Simulation summary

Ge<sub>2</sub>SeS (Pmc2<sub>1</sub>) by r2SCAN meta-GGA -> volumetric mass density 4.54 g cm⁻³, energy relative to the most stable decomposition products 46 meV per atom, cohesive energy per atom 3.53 eV atom⁻¹
maricite-type VMgAgO<sub>4</sub> by HSE06 hybrid DFT -> formation energy per atom -2.09 eV atom⁻¹